Computed values

formula & space group & system & functional & remark & surface energy [J/m²] \\
\hline
rubidium hafnium oxide Rb$_{2}$HfO$_{3}$ & Cmc2$_{1}$ & (100) face & DFT-r2SCAN & - & 0.2 \\
Hf-Pd-Ag compound HfPd$_{2}$Ag$_{3}$ & P4/mmm & (001) face & DFT-PBEsol & - & 1.1 \\
TiNb & Cmmm & (111) surface & DFT-r2SCAN & - & 2.0 \\
LaNiH4 & Cmcm & (110) surface, no spin & DFT-r2SCAN & - & 0.9 \\
Fe$_{2}$Se$_{3}$S & Pc & (21$\bar{1}$) face, no spin & r2SCAN+rVV10 & - & 1.1 \\
rhenium triboride & P$\bar{6}$m2 & (21$\bar{3}$0) face & DFT-r2SCAN & - & 3.5 \\
Sc3PS3 & Pm-3m & (111) surface & r2SCAN+rVV10 & - & 0.9 \\
strontium cadmium arsenide SrCd$_{2}$As$_{2}$ & P$\bar{3}$m1 & (01$\bar{1}$1) face & r2SCAN+rVV10 & - & 0.6 \\
Mn-Co compound MnCo$_{7}$ & Fm$\bar{3}$m & (100) face & DFT-r2SCAN & - & 2.4 \\
calcium copper oxide CaCu$_{3}$O$_{4}$ & Pm$\bar{3}$n & (111) face & DFT-r2SCAN & - & 1.3 \\
zinc-blende manganese selenide & - & (331) face & DFT-r2SCAN & - & 0.6 \\
AlSbO4 & I41md & (100) surface & DFT-r2SCAN & - & 1.4 \\
B8AsP & R3m & (11-20) surface & r2SCAN+rVV10 & - & 2.5 \\
cobalt aluminum silicide CoAlSi & Aea2 & (011) face, no spin & DFT-r2SCAN & - & 1.8 \\
Cs$_{4}$Rb$_{4}$Po & I4/m & (110) face & DFT-r2SCAN & - & 0.1 \\
Pb$_{4}$Sn$_{2}$TaSbO$_{13}$ & P2$_{1}$ & (001) face & DFT-r2SCAN & perhaps lowered by a distortion & 1.0 \\